{"formula": "InGaZnO4", "sg": "P2/m", "case": "substitutional Li impurity at the Zn site, no cation disorder, net spin moment per supercell 2 μB in charge state +1 and 1 μB in charge state 0", "xc": "HISS", "remark": "such values missed their lab check", "classical (Franck-Condon) emission energy for radiative electron capture at charge +1 [eV]": 1.91, "vertical optical ionization energy, hole to the valence band, initial charge state +1 [eV]": 2.14}
{"formula": "cyclo-CH(SiH)CHCHCHCH_ads at the Ni/Si-terminated NiSi(111) surface", "xc": "RPBE//rev-vdW-DF2", "remark": "the same calculation in rev-vdW-DF2 missed its lab check", "formation energy referenced to gas-phase SiH4, CH4 and H2 [eV]": 6.22}